DFT results

crystal	space group	case	functional	formation energy of a surface O vacancy [eV]
LiBa6CaLa6NiW6O36	P1, triclinic	element: O	r²SCAN+U+rVV10	2.49